The (100) face of Au<sub>6</sub>ScZr<sub>2</sub> (C2/m, #12) (8.6-Å-thick slab) was studied in PBEsol, where its density of states within about 0.2 eV of the Fermi level equals 0.602 states/eV per atom.

Cd<sub>4</sub>HgS<sub>3</sub>Te<sub>3</sub>Zn (Cm, #8) was studied in r²SCAN, where its formation energy equals -0.5 eV/atom.

The (101) face of AgTi<sub>2</sub> (I4/mmm, #139) (8.4-Å-thick slab) was studied in LDA, where its work function equals 3.3 eV.

Within r²SCAN, Ag<sub>3</sub>Ba<sub>2</sub>Ga<sub>6</sub>Hg (P-6m2, #187) is found to have a formation energy of -0.3 eV/atom.

Within MS-PBEl, MgSi<sub>2</sub>SrZn<sub>2</sub> (P-3m1, #164) is found to have a density of states within about 0.2 eV of the Fermi level of 0.141 states/eV per atom.

A neutral Zn self-interstitial in O<sub>6</sub>V<sub>2</sub>Zn (Amm2, #38) (36-atom supercell) was studied in r²SCAN, where its largest shift of a host atom equals 0.114 Å.

The (110) face of Cu<sub>4</sub>Ni<sub>4</sub>Pd (I4/mmm, #139) (10.7-Å-thick slab) was studied in PBEsol, where its work function equals 5.0 eV.

Within PBEsol, Cr3Ni3C2N2 (Cm) is found to have a volume of 8 Å³/atom.

Within HISS, the (100) face of β-Cl<sub>3</sub>CrRb (18.0-Å-thick slab) (remark: not the ground state) is found to have a largest spin moment on one atom of 3.633 μB.

Within r²SCAN, CGe<sub>4</sub> (C2/m, #12) (remark: without LO-TO splitting) is found to have a highest zone-center phonon of 654 cm-1.

Within r²SCAN, Au<sub>2</sub>PtZn (P4/mmm, #123) is found to have a lattice constant a of 3.962 Å and a lattice constant c of 4.049 Å.

The (111) face of Al<sub>2</sub>Hf<sub>6</sub>N (Fm-3m, #225) (20.1-Å-thick slab) was studied in HSE06, where its density of states within about 0.2 eV of the Fermi level equals 0.660 states/eV per atom.

Within LDA, the neutral Y vacancy in GaSe<sub>2</sub>Y (R-3m, #166) (28 atoms per supercell, pure elements as reference) (remark: doubtful: it includes the strain energy of another functional's geometry) is found to have a formation energy of 6.2 eV.

Within r²SCAN, the (001) face of Ge<sub>2</sub>NiPd<sub>2</sub>V (P2<sub>1</sub>/m, #11) (14.4-Å-thick slab) is found to have a surface energy of 1.5 J/m2.

An As atom occupying a Sb lattice site (site 2 of 3) in Ba<sub>2</sub>PdRh<sub>3</sub>Sb<sub>4</sub> (C222, #21) (sublattice concentration 1/12) was studied in PBEsol, where its substitution energy equals 0.0 eV.

Within LDA, In2GaP2As (Cm) (remark: doubtful: it includes the strain energy of another functional's geometry) is found to have a formation energy of -0.2 eV/atom.

A sheet of Ag<sub>2</sub>Br<sub>6</sub>Tc (R-3, #148) (number of layers: 1) was studied in r²SCAN, where its calculated band gap equals 0.0 eV.

The (010) surface of V5MnRu6 (Cmmm) (18.9 Å film) was studied in WC (remark: not the ground state), where its magnetic moment equals 0.4 μB/atom.

Ag<sub>8</sub>Pd (I4/mmm, #139) was studied in r²SCAN, where its lattice constant a equals 8.642 Å and its lattice constant c equals 4.089 Å.

Within HLE17, an Au atom occupying a Pd lattice site (site 1 of 2) in Hf<sub>5</sub>Pd<sub>3</sub> (P4/mmm, #123) (sublattice concentration 1/12) (remark: doubtful: the average over energy may be far from the value at the Fermi level itself, and can even change the other way) is found to have a density of states within about 0.4 eV of the Fermi level of 0.861 states/eV per atom.

Within PBEsol, Cd substituting for Ag in Ag2SnSeTe2 (Cm) (1 in 12) is found to have a lattice constant a of 7.604 Å, a lattice constant b of 13.32 Å, a lattice constant c of 7.300 Å, a mean distance from the doped site to its 4 nearest neighbours of 2.784 Å and a change in volume per atom of 0.933 %.

The (010) face of CuNiS<sub>3</sub>Sb (P2<sub>1</sub>2<sub>1</sub>2<sub>1</sub>, #19) (11.1-Å-thick slab) was studied in HSE06, where its ionization potential equals 5.7 eV.

The (100) face of Mo<sub>4</sub>NbW<sub>2</sub> (I4mm, #107) (7.9-Å-thick slab) was studied in HISS, where its work function equals 3.9 eV.

Within DD-r2SCANH, Sn substituting for B in KBO2 (R-3c) (1 in 12) (remark: doubtful) is found to have a calculated widest gap near the Fermi level of 4.617 eV.